[r²SCAN] amorphous oxide with a metal composition of In:Ga:Zn = 5:1:6, Ga atom (bonded to 4 O; to 5 O without the defect; 3.85 Å from the defect) at an O vacancy (charge 0; the missing O was bonded to 1 In and 3 Zn; nearest metals In at 1.5 Å, Zn at 1.5 Å, Zn at 2.4 Å, Zn at 2.9 Å and In at 3.5 Å) (remark: such values missed their lab check; a learned potential made the glass; it may ionize in a larger cell): C_Q (e²qQ/h) of ⁷¹Ga = 23.2 MHz, EFG asymmetry parameter η = 0.89
[transition-state theory on r2SCAN+rVV10] clean (0001) surface of ruthenium, (1-ethyl-1,4-cyclohexadiene)(ethylbenzene)ruthenium adsorbed on a full inhibitor layer of acetic acid (bound by AcOH → C2H3O2* + ½ H2; 7.6 per nm²), less one molecule per cell,, 1.57 nm² supercell, gas pressure 10 Pa (remark: not checked against measurements; with estimated vibrations): log10(equilibrium coverage) of the molecularly adsorbed species at 250 °C, as a fraction of sites and with reactions neglected = -10.3
[RPBE ΔSCF on r2SCAN+rVV10 geometries] clean C54-TiSi2(001), surface Ti atom (bonded to 8 Si, and to F of the adsorbate; level with the adsorbate-free surface's top heavy atom) beside intact adsorbed hexafluoroacetylacetone (enol), coverage = 0.64/nm2 (remark: its lab check passed, but had no case like this; the thin slab distorts; the surface is metastable, as it has a lower form): Ti 2p3/2 relative binding energy (substrate line set to zero) = 0.49 eV
[r2SCAN+rVV10] dried amorphous SiO2, with strained, exposed Si and 1.4 free OH per nm², C atom (bonded to 3 H and Al; C-Al 1.95 Å) of intact adsorbed AlMe2(OiPr), coverage 0.69 per nm² (remark: one small patch, and a learned potential made the glass; the surface is metastable, as it has a lower form; at best metastable, as a reacted form is lower): C-H bond length (min) = 1.09 Å, length of the longest carbon–hydrogen bond = 1.10 Å, Δz above the uppermost heavy atom of the adsorbate-free surface = 2.0 Å
[optB88-vdW//r2SCAN+rVV10] amorphous Si3N4 with 4.3 NH2 and 4.3 NH per 100 Å² of surface, reaction N-H* + HfCl4 → N-HfCl3* + HCl at a full inhibitor layer of butanoic acid (bound by nPrCOOH + NH2* → C4H7O2* + NH3; 4.3 per nm²), less one molecule per cell,, 1.16 nm² periodic slab model (remark: not checked against measurements; its edge-sharing tetrahedra may be unusually reactive; one patch of a glass that a learned potential made; the slab has a lower form): transition-state energy relative to the separated reactants = 0.19 eV, activation barrier from the adsorbed state = 1.65 eV, inhibitor-induced shift in transition-state energy (inhibited minus uninhibited surface, each at its best site) = 1.41 eV, adsorbed-product state energy with respect to the isolated reactants = -0.44 eV, ΔE, separated reactants → separated products = -0.27 eV
[rev-vdW-DF2] B in place of one Co atom 2.1 Å below the Al/Co-terminated CoAl(110) surface, B relaxes off the site (remark: this method missed its lab check on pure metals): formation energy of substitutional B on the Co site relative to BH3(g) − 3/2 H2(g) and ferromagnetic Co(s) = 0.63 eV
[r²SCAN] amorphous In-Ga-Zn oxide (In:Ga:Zn = 3:1:2), Ga atom (bonded to 4 O; 2.62 Å from the defect) at an O vacancy (charge +2; the missing O was bonded to 1 In, 1 Ga and 2 Zn; nearest metals Zn at 2.0 Å, Zn at 2.3 Å, In at 2.6 Å, Ga at 2.6 Å and In at 3.3 Å) (remark: not checked against measurements; a learned potential made the glass; without the cell's charged background, about 0.2 eV higher per unit of positive charge; with the core hole its sign may differ): initial-state Ga 1s core-level shift (CLS) from the mean Ga binding energy in the defect-free film = 0.18 eV, initial-state Ga 1s core-level binding energy shift relative to the same atom in the defect-free structure = -0.08 eV
[ωB97M-V/C-PCM//B3LYP-D4] aqueous-phase Si-N cleavage by HF + H3PO4 in Si(OH)3-N(SiH3)2 (SiN cluster model), 1 M pre-complexed etchant, +3 explicit H2O, associative route (remark: this method missed its lab check; the change with temperature is unreliable; ωB97M-V's Si-N barriers are far below those from measured etch rates): log10 of the reaction rate per bond in 1/s from the Eyring equation at 80 °C with the preassociated etchant complex at 1 M = 1.7, log10 of the reaction rate per bond in 1/s from the Eyring equation at 160 °C with the preassociated etchant complex at 1 M = 1.6
[r²SCAN] Si, platinum–sodium complex (Pt_Si–Na_i), total spin moment of 0 μB in the +1 charge state and 1 μB in the 0 charge state (remark: the spin is unsure): generalised configuration coordinate offset ΔQ between the +1 and 0 charge states = 2.03 amu^½ Å, maximum ionic displacement between the +1 and 0 charge states = 0.13 Å
[r2SCAN on HSE06 geometries] GaN, nitrogen–nitrogen complex (N_i–N_i), charge +1, spin 1/2, about C1 symmetry, nucleus: Ga with 4 N at 1.85 to 2.01 Å and 2 Ga at 2.72 to 2.73 Å, 1.85 Å from the atom with the most spin (remark: the sign means little, as η is near 1): CQ(⁶⁹Ga) = 52.7 MHz
[r2SCAN+rVV10//rev-vdW-DF2] Cu(111) with adsorbed CH3NC(CH3)NCH2O (remark: the same calculation in rev-vdW-DF2 missed its lab check): formation energy referenced to gas-phase CH4, NH3, H2O and H2 = 4.76 eV
[B2GP-PLYP-D3(BJ)//ωB97X-D3(BJ)] the gas-phase dissociation InMe2(AsH3) → InMe(AsH3) + CH3 (remark: not checked against measurements): bond dissociation energy D_0 = 1.05 eV
[rev-vdW-DF2//r2SCAN+rVV10] (110) face of tungsten with a half monolayer of atomic oxygen adsorbed in threefold hollow positions (2×1 periodicity), reaction H2 → H* + H* (on the surface's metal atoms), 1.13 nm² periodic slab model (remark: r2SCAN+rVV10 missed its lab check on barriers): activation barrier from the adsorbed state = 0.11 eV, transition-state energy relative to the separated reactants = 0.05 eV
[HSE] regular Hf-O bond near the interface of HfO2 on Si(001), 1.7 Å into the amorphous HfO2 from interface 1, the upper (001) face of Si against HfO2, total charge 0, reaction: among the atoms of Hf-O + H2, a step that breaks Si-O and H-H and forms Si-H, O-Hf and O-H (remark: one path at one site in one model; an end point may not be fully relaxed; the path dips below its start; not checked against measurements): ΔE = E_final − E_initial = 1.24 eV
[ωB97M-V//ωB97X-D3(BJ)] gas-phase dissociative electron attachment e⁻ + Rh(hfac)(C2H4) → Rh(C2H4)⁻ + hfac, hfac: hexafluoroacetylacetonato (remark: not checked against measurements; spin-contaminated): thermochemical onset at 0 K = 3.40 eV
[PBE0-D3(BJ)/SMD//B3LYP-D4 with 12 explicit outer waters] aqueous-phase deprotonation [Co(C3H4N2)(H2O)5]³⁺ → [Co(C3H4N2)(OH)(H2O)4]²⁺ + H⁺, ligand, in any protonation state: pyrazole (remark: the same calculation in ωB97M-V/SMD missed its lab check; the method's mean absolute error on like measurements is 2.2 log units): pKa value at 25 °C = -0.7
[HSE] β-Ga2O3 in C2/m, C on O's site next to interstitial Li, in its lowest form at each charge (remark: not checked against measurements): ΔV_rel (q = -1, EF = EV) = 14.7 Å³, V_rel (q = -1, EF = CBM) = 7.3 Å³, strain derivative of the defect formation energy, dE_f/dε, for biaxial tension in the (001) plane, q = -1, EF at the VBM = -268 meV/%, linear coefficient of E_f(ε) for uniaxial stress in the [100] direction, ε > 0 in tension, charge state -1, εF at the VBM = -146 meV/%
[r2SCAN+rVV10] oxygen adatom on the clean GaP (110) surface, adsorbate loading of 0.80 per nm² (remark: this method missed its lab check; a bond of the surface opens): energy of adsorption, negative when adsorption is favorable = -4.74 eV, adsorption energy per half O2 molecule consumed, free O2 as reference = -1.90 eV
[scalar-relativistic r2SCAN] lithium–potassium neutral-atom pair in isolation, lowest state identified, negative values mean the potassium end is negative: dipole moment at a separation of 0.05 Å = 1.11 D, dipole moment at a separation of 0.07 Å = 1.74 D, dipole moment at a separation of 0.1 Å = 1.75 D, dipole moment at a separation of 0.125 Å = 1.74 D, dipole moment at a separation of 0.15 Å = 1.60 D, dipole moment at a separation of 0.2 Å = 1.50 D
[r2SCAN-D4//ωB97X-D3(BJ)] gas-phase dissociative electron attachment e⁻ + AlMe2(OCH2CF3) → AlMe2⁻ + OCH2CF3 (remark: not checked against measurements): thermochemical onset at 0 K = 4.20 eV
[PBE0-D3(BJ)//ωB97X-D3(BJ)] the gas-phase dissociative electron attachment e⁻ + MoHF5 → MoF5⁻ + H (remark: not checked against measurements): thermochemical onset at 0 K = -2.09 eV
[transition-state theory on rev-vdW-DF2//r2SCAN+rVV10] 2×1-reconstructed Si(001) with rebonded SB steps, otherwise H-terminated, reaction Si2H6(g) → SiH3* + SiH3* (dissociative adsorption) at two neighbouring rebonded atoms at a step's foot (bare Ge and bare Ge), 4.73 nm² simulation cell (remark: r2SCAN+rVV10 missed its lab check on barriers): log10 r (r in s⁻¹ per free site), from the gas phase at 1 Torr and 400 °C = 3.3, log10 r (r in s⁻¹ per free site), from the gas phase at 1 Torr and 600 °C = 3.0, log10 r (r in s⁻¹ per free site), from the gas phase at 1 Torr and 800 °C = 2.9, log10 r (r in s⁻¹ per free site), from the gas phase at 1 Torr and 1000 °C = 2.8, log10 of the surface reaction rate constant in s⁻¹, starting from the adsorbed state, at 400 °C = 9.4, log10 of the surface reaction rate constant in s⁻¹, starting from the adsorbed state, at 600 °C = 10.0
[r²SCAN] an extra Mo atom in amorphous Zn2SiO4, charge +4, mean over cells' lowest sites (remark: a learned potential made the glass): QTAIM charge of Mo = 2.35 e, total magnetic moment = 2 Bohr magnetons
[ωB97M-V//ωB97X-D3(BJ)] gaseous InI3, name: indium triiodide: I-centred 5p character of the orbital holding the additional electron in the structurally relaxed anion = 41 %, In-centred 5s character of the orbital holding the additional electron in the structurally relaxed anion = 33 %, In-centred 5p character of the orbital holding the additional electron in the structurally relaxed anion = 20 %, residual weight of the relaxed anion's extra-electron orbital after projecting out the occupied free-atom shells = 6 %, RMS radius of the excess-electron orbital in the relaxed anion = 2.5 Å